DFT results

PBEsol gives NbCo4Ti5 in P4/mmm (under an applied pressure of 6 GPa) (remark: doubtful) a magnetization M of 0.0 μB per atom.

LDA gives HfZr2N in Cmc2_1 ((010) biaxial strain, ε = -4.5%) a computed band gap of 0.0 eV.

SOGGA predicts that FePtNi3 in Cmcm has a magnetization M of 1.0 μB per atom.

HSE06 predicts that a sheet of CdBr2 (+2% uniaxial strain in its plane, at right angles to a shortest lattice vector, other dimensions held) has an E_vac − E_CBM of 3.8 eV.